Simulation summary

crystal	symmetry	theory	remark	result
Hg1 Na1 Se1	C2/m, No. 12	HSE	doubtful	electron effective mass m* 0.35 m₀
Li2SiWO6	R3	GGA-PBEsol	without LO-TO splitting	highest optical phonon frequency at Γ 829 cm-1
Cd1 Ir2 Sc1	Fm-3m, No. 225	PET-MAD-S 1.6 (machine-learned potential)	-	B_0 173 GPa
NiSeO3	Pnma	B1WC	not the ground state	magnetization M 0.40 μB per atom